In6As5Sb [No. 5], In-site Pb (next to 4 As), site fraction 1/24 by r²SCAN (remark: doubtful: it includes the strain energy of another functional's geometry) => substitutional energy 1.12 eV
CaNiSb2 [No. 129] by HSE06 (remark: doubtful: it includes the strain energy of another functional's geometry) => ΔHf -0.59 eV/atom
Zr3Ti3Sn2Pb [No. 189] by OFR2 (remark: doubtful: it includes the strain energy of another functional's geometry) => ΔHf -0.39 eV/atom
MgCd5ZnTe7 [No. 160], Te-site Cl (site 5 of 7), site fraction 1/21 by HSE06 (remark: doubtful: it includes the strain energy of another functional's geometry) => substitutional energy 0.63 eV
Cu4ZnAl3 [No. 51], neutral Zn-on-Cu antisite defect (site 2 of 2), 32-atom simulation cell, with respect to the elemental phases by r²SCAN => ΔEf 0.75 eV
CsAuZnSe2 [No. 12], neutral vacant Cs site, supercell of 30 atoms by mBJ (remark: doubtful) => cell spin magnetic moment 0.319 μB, largest on-site spin moment 0.038 μB
Ni2Ge [No. 194], Ge-site Zn, site fraction 1/12 by PBEsol => substitutional energy 0.29 eV
ordered Ta0.25Nb0.75Mo [No. 47], Mo-site Pb (next to 4 Nb and 4 Ta), site fraction 1/16 by AM05 => D(E) averaged from about 0.4 eV below to about 0.4 eV above EF 0.699 states/eV per atom